Simulation summary

* α-cristobalite SiO$_{2}$(101) with 4.9 Q³ silanols/nm², N atom (in a molecule with no bond to the surface; bonded to 2 C and W; accepting an H bond from O; one of 2 alike) of intact adsorbed W(NtBu)2(NMe2)2, θ = 0.61 nm⁻²: r2SCAN ΔSCF on r2SCAN+rVV10 geometries (remark: not checked against measurements) shift in N 1s binding energy relative to N bonded to 2 C and W in gaseous BTBMW 0.56 eV, initial-state part of the N 1s shift (relative to N bonded to 2 C and W in gaseous W(NtBu)2(NMe2)2) 1.08 eV, final-state (screening) part of the N 1s shift (relative to N bonded to 2 C and W in gaseous W(NtBu)2(NMe2)2) -0.52 eV
* pre-reaction complex of the gas-phase protolysis NbF$_{5}$ + CH$_{3}$CH$_{2}$OH → Nb(CH$_{3}$CH$_{2}$O)F$_{4}$ + HF, singlet state: PBE0-D3(BJ)//ωB97X-D3(BJ) (remark: not checked against measurements) H(298 K) − ΣH(free reactants, 298 K) -89.8 kJ mol⁻¹
* amorphous AlOF, ligand transfer F* + HCOOH → HCOO* + HF, which hands HCOO to a top Al atom (originally bonded to 4 F and 2 O), 1.39 nm² cell: RPBE//r2SCAN+rVV10 (remark: not checked against measurements; one site of one small amorphous model; other bonds change too; the starting site has a lower form) adsorption energy of the reactant in the initial state, negative when bound -1.37 eV, reaction energy with products still adsorbed, relative to the separated reactants 0.55 eV
* Bi_i in amorphous W$_{2}$C, initially placed in the largest voids and relaxed, averaged over sites: DFT (r2SCAN) (remark: this method missed its lab check; a learned potential made the glass; an estimate, as the glass settled further at some sites; other atoms move most in some hops; single hops understate the barrier to diffusion) solution energy at the saddle point of the lowest-barrier hop, relative to bulk Bi 6.22 eV
* c-indium oxide, substitutional Re impurity at the In site, In sublattice position coordinated by 6 O atoms, mean separation 2.18 Å, total spin magnetization 2 μB (charge state +2), 3 μB (charge state +1), metastable state of the +2 defect: DFT (r2SCAN) generalized coordinate change ΔQ, charge states +2/+1 1.58 amu^½ Å, maximum displacement of any atom between the q = +2 and q = +1 geometries 0.13 angstrom
* Cu (copper) (space group Fm-3m, No. 225), ordered alloy with W on 1 of 16 Cu sites, neutral Cu$_{15}$W cell of space group Im-3m, uniaxial tension along [110], other stress components relaxed: RPBE true stress in tension at 1% strain 1.09 GPa, true stress in tension at 2.5% strain 2.36 GPa, true stress in tension at 5% strain 3.70 GPa, true stress in tension at 6.2% strain 3.99 GPa, true stress in tension at 7% strain 4.00 GPa, true stress in tension at 7.5% strain 4.04 GPa
* H-capped Ge(100)-(2×1) dimer surface, one H per dimer atom, after F substitution of 4.7 H per square nanometre, 1.28 nm² surface cell: HSE06//r2SCAN+rVV10 (remark: r2SCAN+rVV10 missed its lab check on level shifts) E$_{vac}$(modified) − E$_{vac}$(unmodified), each relative to the potential deep in the slab 1.90 eV
* H$_{2}$ adsorbed on Mo(110) with an I precoverage of 6.2 nm⁻², surface cell area 1.12 nm²: rev-vdW-DF2 net Bader charge of the adsorbate -0.14 e, adsorption-induced work function change -0.05 eV, ω$_{max}$ of the adsorbate (harmonic) 2666 1/cm
* aqueous cleavage of the Si-O bond of the silicon oxynitride cluster model Si(NH$_{2}$)$_{2}$(OH)-OSiH$_{3}$ by HF with HCl, 3 more waters included explicitly, 1 mol dm⁻³ etchant with its components already associated, proceeds associatively: ωB97M-V/C-PCM//B3LYP-D4 (remark: this method missed its lab check; the change with temperature is unreliable; probably overstates the barrier, as another protonated group would leave first; another path, with a much lower barrier, may be taken instead) log10 of the per-bond transition state theory rate in s⁻¹ at 80 °C with 1 M preformed etchant complex 7.9
* amorphous SnO$_{2}$ network, reaction Sn-O + H2 → Sn-H + H-O of one molecule with one Sn-O bond, one bond chosen for a low-lying TS, d(Sn–O) = 2.05 Å, ∠Sn–O–Sn = 102° and 131° from this bond, 5 O on the attacked Sn, 3 Sn on the leaving O: r2SCAN+rVV10 (remark: a learned potential made the glass; reducing the cations instead may be far more favourable; the attacked bond doesn't fully break) theoretical Γ-point band gap of the product supercell 1.50 eV
* isolated Ta adatom on strained Ni(111) (in-plane ε$_{xx}$ = ε$_{yy}$ = −1.5%): transition-state theory on RPBE (remark: not checked against measurements) k$_{hop}$ per path along the easiest direction (T = 25 °C) 7.4e+10 s⁻¹
* amorphous In-Ga mixed oxide with a molar In-to-Ga ratio of 1:2, O atom (bonded to 1 In and 2 Ga; 2.83 Å from the defect) at an O vacancy (charge +2; the missing O was bonded to 2 In and 1 Ga; nearest metals Ga at 2.2 Å, In at 2.5 Å, Ga at 2.5 Å, In at 2.9 Å and In at 3.5 Å): DFT (r2SCAN) (remark: not checked against measurements; a learned potential made the glass; without the cell's charged background, about 0.2 eV higher per unit of positive charge; with the core hole its sign may differ) initial-state contribution to the O 1s binding energy shift from the average over O atoms in the defect-free film -0.11 eV, change in the atom's initial-state O 1s binding energy on introducing the defect 0.07 eV
* MoSi$_{2}$ (molybdenum disilicide) (space group I4/mmm, No. 139), free-standing 1.17 nm thick (001) film, slab of 9 atomic layers cleaved to leave Si 1.29 Å above the underlying Mo plane on each face, upper face carrying an ordered array of 9.7 N adatoms per nm²: DFT (r2SCAN) density of states at the Fermi energy per conductor atom 0.340 states/(eV atom)
* reaction Ti(N(CH3)2)Cl* → TiCl* + N(CH3)2* on N/Ti-terminated TiN(100): RPBE//rev-vdW-DF2 (remark: this method puts whole depositions too far uphill) energy of reaction with all species adsorbed separately 1.48 eV
* HfZrO$_{4}$ (HZO) (space group Pc, No. 7), defect pair of a substitutional Ta impurity at the Hf site and a substitutional C impurity at the O site, polar orthorhombic phase, Hf and Zr in alternate (001) planes, charge 0, spin 1/2, on the O site with 2 Hf and 1 Zr at a mean 2.11 Å, about C1 symmetry, nucleus: Ta with 1 C at 1.97 Å and 6 O at 2.04 to 2.26 Å, part of the defect, 1.97 Å from the atom with the most spin: DD-PBE0 on HSE06 geometries (remark: this charge is never the stable one) Voronoi spin population of the atom 0.070 electrons
* gaseous Al(CF3), name: (trifluoromethyl)aluminium: binary-encounter-Bethe (BEB) theory on G0W0 levels//ωB97X-D3(BJ) (remark: not checked against measurements) electron-impact total ionization cross section (TICS) at 70 eV 8.05 Å², electron-impact total ionization cross section (TICS) at 100 eV 8.21 Å², electron-impact total ionization cross section (TICS) at 200 eV 7.07 Å², electron-impact total ionization cross section (TICS) at 500 eV 4.47 Å², electron-impact total ionization cross section (TICS) at 1000 eV 2.80 Å²
* zinc blende GaN co-doped with 4.17% Sr and 4.17% Zr on the cation sites, 0 GPa, Ga$_{44}$Sr$_{2}$Zr$_{2}$N$_{48}$ quasirandom supercell, single configuration: r2SCAN+rVV10 volume per cation 23.57 Å^3
* the reactant complex of the gas-phase ligand exchange TiHCl3 + AlH3 → TiH2Cl2 + AlH2Cl, singlet: ωB97X-D3(BJ) order of the additional hydrogen-aluminum bond between the two reacting species from Mayer analysis 0.59, net Hirshfeld charge on the first reactant moiety -0.19 e
* intermediate of the gas-phase ligand exchange Ir(EtCp)(CO)2 + AlCl3 → IrCl(CO)2 + Al(EtCp)Cl2, S = 0, new bonds formed and old bonds not yet broken: ωB97X-D3(BJ) entropy difference ΔS vs. free reactants (298 K, 1 bar) -179.0 J/(mol K), net Hirshfeld charge on the first reactant moiety 0.18 e
* gas-phase formation of HfH$_{4}$ and BH$_{2}$I from HfH$_{3}$I and BH$_{3}$ via ligand exchange: collision-limit rate theory on PW6B95-D3(BJ)//ωB97X-D3(BJ) (remark: not checked against measurements; no saddle was found, and the real rate may be far lower; the pair may be trapped as a complex) upper bound on log10(k$_{∞}$/cm³ molecule⁻¹ s⁻¹) at 100 °C -27.8, upper bound on log10(k$_{∞}$/cm³ molecule⁻¹ s⁻¹) at 200 °C -23.9, upper bound on log10(k$_{∞}$/cm³ molecule⁻¹ s⁻¹) at 300 °C -21.4, upper bound on log10(k$_{∞}$/cm³ molecule⁻¹ s⁻¹) at 400 °C -19.6
* one zirconium atom incorporated substitutionally on the tantalum sublattice 0.6 Å beneath the epsilon-TaN(10-11) surface terminated by nitrogen: r2SCAN+rVV10 on rescaled rev-vdW-DF2 geometries (remark: the same calculation in rev-vdW-DF2 missed its lab check on pure metals) formation energy of substitutional Zr on the Ta site (referenced to the elemental solids) -1.58 eV, segregation energy relative to the equivalent site 3.7 Å below the surface (negative if this site is favored) -0.43 eV
* hexagonal lanthanum oxide (space group P-3m1, No. 164), defect pair of a substitutional Si impurity at the La site and a substitutional N impurity at the O site, charge +3, spin 1/2, on the O site with 4 La at a mean 2.39 Å, about C1 symmetry, nucleus: O with 5 La at 2.41 to 2.99 Å, 3.13 Å from the atom with the most spin: DD-PBE0 on HSE06 geometries isotropic ¹⁷O hyperfine constant A$_{iso}$ -5.93 MHz, ¹⁷O anisotropic HFCC A$_{aniso}$ (A∥ = A$_{iso}$ + 2A_aniso) -4.10 MHz, ¹⁷O NQCC 1.13 MHz, Voronoi spin population of the atom 0.024 electrons
* HfS$_{2}$ (hafnium disulfide) (space group P-3m1, No. 164), 1T, (0001)[2-1-10] shear deformation, relaxed-stress conditions for all other components: r2SCAN+rVV10 (remark: the indices depend on the axes' setting, which may be turned 180° about c from the usual one; on a k-mesh that may miss the band edges) theoretical band-gap energy under 0% shear deformation 1.32 eV, theoretical band-gap energy under 1.4% shear deformation 1.31 eV, theoretical band-gap energy under 3.5% shear deformation 1.30 eV, theoretical band-gap energy under 5.2% shear deformation 1.30 eV, theoretical band-gap energy under 6.1% shear deformation 1.30 eV, theoretical band-gap energy under 7% shear deformation 1.29 eV
* monoclinic HfO2 (space group P21/c), N on O's site next to interstitial Cu, charge +1, spin 1/2, on the O site with 3 Hf at a mean 2.08 Å, about C1 symmetry, nucleus: Hf with 7 O at 2.04 to 2.23 Å and 1 Cu at 2.54 Å, 2.54 Å from the atom with the most spin: hybrid DFT (HSE06) (remark: hardly checked against measurements for such a metal; the isotropic part lacks core polarization) hafnium-177 hyperfine interaction tensor eigenvalue closest to zero -4.81 MHz, ¹⁷⁷Hf principal hyperfine coupling constant (middle by magnitude) -5.09 MHz, ¹⁷⁷Hf HFC principal value A$_{ii}$ (greatest in magnitude) -5.85 MHz